Calculated properties

InMg₅Y₄ in C2/m was studied in r2SCAN, where its ⟨q_Bader⟩(Y) equals 1.11 e, its ⟨q_Bader⟩(Mg) equals -0.42 e and its ⟨q_Bader⟩(In) equals -2.36 e.

Within r2SCAN+rVV10, C₁₁H₁₃NO in P2₁ is found to have a ⟨q_Bader⟩(C) of 0.14 e, a ⟨q_Bader⟩(H) of 0.07 e, a ⟨q_Bader⟩(O) of -1.17 e and a ⟨q_Bader⟩(N) of -1.34 e.